Relaxed structures from a DFT study of the reaction Ni(iPr-amd)2* → Ni(iPr-amd)* + iPr-amd* on Ni/Si-terminated NiSi(111) precovered with 3.9 I per nm²

They can include metastable forms and reference structures, such as a clean host or a free molecule. Learned potentials proposed many of the starting structures, and made any amorphous part.

A slab (I6Ni56Si64), relaxed in rev-vdW-DF2 with the first 68 atoms held:
126
Lattice="12.7812 0 0 -2.3901 12.0786 0 0 0 27.5" pbc="T T F"
Si 12.391 1.375 6
Si 5.402 4.395 6
Si 11.195 7.415 6
Si 4.207 10.434 6
Ni 7.761 0.351 6.214
Ni 0.773 3.371 6.214
Ni 6.566 6.391 6.214
Ni -0.422 9.41 6.214
Si 2.795 2.331 6.349
Si 8.588 5.351 6.349
Si 1.6 8.37 6.349
Si 7.393 11.39 6.349
Si 8.068 2.721 6.425
Si 1.08 5.741 6.425
Si 6.873 8.76 6.425
Si -0.115 11.78 6.425
Ni 10.09 1.681 6.56
Ni 3.102 4.701 6.56
Ni 8.895 7.721 6.56
Ni 1.907 10.74 6.56
Si 5.46 0.657 6.774
Si 11.253 3.677 6.774
Si 4.265 6.697 6.774
Si 10.058 9.716 6.774
Ni 4.741 2.824 7.511
Ni 10.534 5.844 7.511
Ni 3.546 8.863 7.511
Ni 9.339 11.883 7.511
Ni 1.213 1.257 7.78
Ni 7.007 4.277 7.78
Ni 0.018 7.296 7.78
Ni 5.811 10.316 7.78
Si 7.483 0.404 8.517
Si 0.494 3.424 8.517
Si 6.288 6.443 8.517
Si -0.701 9.463 8.517
Ni 8.646 2.4 8.731
Ni 1.658 5.42 8.731
Ni 7.451 8.439 8.731
Ni 0.463 11.459 8.731
Si 10.668 1.36 8.866
Si 3.16 1.75 8.942
Si 3.68 4.379 8.866
Si 8.953 4.77 8.942
Si 9.473 7.399 8.866
Si 1.965 7.789 8.942
Si 2.485 10.419 8.866
Si 7.758 10.809 8.942
Ni 5.182 0.71 9.077
Ni 10.975 3.73 9.077
Ni 3.987 6.749 9.077
Ni 9.78 9.769 9.077
Si 6.345 2.706 9.291
Si -0.643 5.725 9.291
Si 5.15 8.745 9.291
Si -1.838 11.765 9.291
Ni -0.167 1.853 10.028
Ni 5.627 4.873 10.028
Ni -1.362 7.892 10.028
Ni 4.432 10.912 10.028
Ni 9.087 0.286 10.296
Ni 2.099 3.305 10.296
Ni 7.892 6.325 10.296
Ni 0.903 9.345 10.296
Si 8.368 2.453 11.033
Si 1.38 5.472 11.033
Si 7.173 8.492 11.033
Si 0.185 11.512 11.033
Ni 2.54 7.481 11.226
Ni 8.33 10.508 11.243
Ni 3.708 1.447 11.256
Ni 9.535 4.441 11.261
Si 5.745 0.381 11.42
Si 11.026 0.809 11.428
Si 11.582 3.419 11.393
Si 4.038 3.806 11.45
Si 4.554 6.411 11.409
Si 9.826 6.818 11.437
Si 10.354 9.438 11.401
Si 2.84 9.85 11.445
Ni 6.058 2.717 11.549
Ni -2.14 11.793 11.546
Ni -0.909 5.78 11.62
Ni 4.848 8.781 11.575
Si 1.399 1.734 11.823
Si 7.22 4.755 11.793
Si 0.263 7.758 11.783
Si 6.045 10.767 11.771
Ni 6.494 6.946 12.527
Ni -0.478 9.948 12.566
Ni 7.644 0.9 12.704
Ni 0.708 3.94 12.686
Ni 2.962 5.387 12.819
Ni 8.749 8.377 12.829
Ni 1.755 11.401 12.813
Ni 9.945 2.342 12.857
Ni 11.527 0.41 13.602
Si 3.384 1.365 13.642
Ni 4.626 3.496 13.611
Si 9.175 4.412 13.637
Ni 10.264 6.505 13.647
Si 2.239 7.435 13.606
Si 7.999 10.403 13.62
Ni 3.306 9.493 13.682
Si 6.735 2.613 13.866
Si 5.233 8.37 13.947
Si -1.638 11.448 13.888
Si 11.84 2.826 14.009
Ni 6.856 4.808 14.008
Si -0.709 5.267 14.018
Si 4.871 5.902 14.048
Ni -0.156 7.658 13.977
Si 10.678 8.906 13.96
Ni 5.661 10.634 13.959
Si 3.67 11.751 14.005
Ni 1.087 1.666 14.073
Si 9.345 0.523 14.23
Si 2.437 3.631 14.265
Si 8.086 6.668 14.265
Si 1.1 9.669 14.267
I 5.427 1.122 16.143
I -0.118 6.42 16.32
I -0.134 1.996 16.406
I 0.57 10.318 16.646
I 9.059 0.393 16.716
I 3.021 4.214 16.673
